DFT results

[PBEsol] InAlP2 (space group P-4m2): density = 3.726 g/cm³, mean distance to the nearest neighbour = 2.419 Å, mean distance from In to its 4 nearest neighbours = 2.525 Å, mean distance from Al to its 4 nearest neighbours = 2.383 Å
[PBEsol] CdHgSe2 (space group P3m1): density = 6.823 g/cm³, mean distance to the nearest neighbour = 2.647 Å, lattice constant a = 4.329 Å, lattice constant c = 7.062 Å, mean distance from the Hg site to its 4 nearest neighbours = 2.657 Å